compound & case & theory & effective CN of Lu & mean interatomic distance from Lu to its bonded neighbors [Å] & effective CN of Hf & mean interatomic distance from Hf to its bonded neighbors [Å] & effective CN of O & mean interatomic distance from O to its bonded neighbors [Å] \\
\hline
polar orthorhombic (Pca21) HfO2 with Lu on 6.25% of the cation sites and compensating vacancies on 1.56% of the O sites & clamped to the polar phase's (111) plane at -2% biaxial strain, in its own lowest orientation, one quasi-random Hf30Lu2O63 cell & r²SCAN+rVV10 & 6.3 & 2.198 & 6.7 & 2.115 & 3.4 & 2.118 \\